{"compound": "tetragonal Zn5Ni2O9", "space_group": "#142", "method": "r²SCAN+U", "modulus of rigidity (G) [GPa]": 72, "Young's modulus of elasticity [GPa]": 189}
{"compound": "tetragonal MgTaN2", "space_group": "#141", "method": "r2SCAN meta-GGA", "polarization contrast in reflectance at 633 nm [points]": 53, "imaginary part of the interband dielectric function averaged over 800–2500 nm": 2.9, "average C_abs/V of a small sphere in water (λ = 700–1350 nm) [μm² per μm³]": 3.4, "average C_abs/V of a small sphere in water (λ = 400–700 nm) [μm² per μm³]": 31.0}